DFT results

HSE12s predicts that hexagonal GaV<sub>4</sub>MgC<sub>2</sub> in No. 187 has a mean density of states in a window of roughly ±0.4 eV centred on E<sub>F</sub> of 0.470 states/eV per atom.

hybrid DFT (HSE06) predicts that a neutral tungsten vacancy (V<sub>W</sub>) in tetragonal MoW<sub>4</sub>O<sub>12</sub> in No. 139 (supercell size: 34 atoms) has a mean density of states in a window of roughly ±0.4 eV centred on E<sub>F</sub> of 0.141 states/eV per atom, a spin polarisation in the vicinity of the Fermi level of 6.62 % and a maximum site-projected spin moment of 1.475 Bohr magnetons.

DFT (LDA) predicts that a substitutional silver impurity at the magnesium site (Ag<sub>Mg</sub>) (next to 2 Cu, 2 La and 8 Mg) in hexagonal CuLaMg<sub>4</sub> in No. 189 (sublattice concentration 1/24) has a mean density of states in a window of roughly ±0.4 eV centred on E<sub>F</sub> of 0.621 states/eV per atom.

DFT (LDA) predicts that orthorhombic ordered In<sub>1.5</sub>Ga<sub>1.5</sub>S<sub>4</sub> in No. 44 has a mean density of states in a window of roughly ±0.4 eV centred on E<sub>F</sub> of 0.280 states/eV per atom.

HSE12 gives a substitutional antimony impurity at the tin site (Sb<sub>Sn</sub>) in tetragonal SnPtRuSc in No. 119 (sublattice concentration 1/8) a mean density of states in a window of roughly ±0.4 eV centred on E<sub>F</sub> of 0.206 states/eV per atom.

hybrid DFT (HSE06) predicts that a substitutional zinc impurity at the gallium site (Zn<sub>Ga</sub>) in tetragonal GaRhRuTa in No. 119 (sublattice concentration 1/8) has a mean density of states in a window of roughly ±0.4 eV centred on E<sub>F</sub> of 0.229 states/eV per atom.

hybrid DFT (HSE06) predicts that orthorhombic Si<sub>8</sub>C<sub>2</sub>Sn<sub>5</sub>Ge in No. 38 has a mean density of states in a window of roughly ±0.4 eV centred on E<sub>F</sub> of 0.093 states/eV per atom.

SOGGA predicts that monoclinic Ga<sub>2</sub>Co<sub>3</sub>Ge<sub>2</sub> in No. 12 has a mean density of states in a window of roughly ±0.4 eV centred on E<sub>F</sub> of 0.568 states/eV per atom.

DFT (PBEsol) gives rhombohedral Pt<sub>2</sub>Nb<sub>3</sub>Zr<sub>3</sub> in No. 155 a mean density of states in a window of roughly ±0.4 eV centred on E<sub>F</sub> of 0.796 states/eV per atom.

r2SCAN+rVV10 gives neutral antisite Cu on the Ni sublattice (Cu(Ni)) in CuCoNiS4 in Imma (28 atoms per supercell) a mean density of states in a window of roughly ±0.4 eV centred on E<sub>F</sub> of 0.419 states/eV per atom.

hybrid DFT (HSE06) gives neutral oxygen in an interstitial position (O<sub>i</sub>) in cubic Cr<sub>3</sub>W in No. 225 (supercell size: 32 atoms) (remark: doubtful) a mean density of states in a window of roughly ±0.4 eV centred on E<sub>F</sub> of 0.437 states/eV per atom.

HSE06+D3(BJ) predicts that a neutral N interstitial in Ta3MoS6Se2 in Imm2 (24-atom cell) has a mean density of states in a window of roughly ±0.4 eV centred on E<sub>F</sub> of 0.220 states/eV per atom.

hybrid DFT (HSE06) predicts that a substitutional tungsten impurity at the tantalum site (W<sub>Ta</sub>) in triclinic Ta<sub>2</sub>Cr<sub>2</sub>C<sub>3</sub> in No. 2 (sublattice concentration 1/10) has a mean density of states in a window of roughly ±0.4 eV centred on E<sub>F</sub> of 0.326 states/eV per atom.

hybrid DFT (HSE06) gives a substitutional antimony impurity at the tantalum site (Sb<sub>Ta</sub>) (next to 13 Ta and 1 Te) in a sheet of Ta<sub>5</sub>Te<sub>2</sub> (sublattice concentration 1/20) a mean density of states in a window of roughly ±0.4 eV centred on E<sub>F</sub> of 0.444 states/eV per atom.

r2SCAN+D3(BJ) predicts that a neutral Pt vacancy (next to 4 Mg and 5 Sc) in MgSc3Pt2 in Pmc21 (24-atom cell) has a mean density of states in a window of roughly ±0.4 eV centred on E<sub>F</sub> of 0.843 states/eV per atom.

DFT (r2SCAN) gives Ti5Ni4P4 in P-1 a mean density of states in a window of roughly ±0.4 eV centred on E<sub>F</sub> of 0.655 states/eV per atom.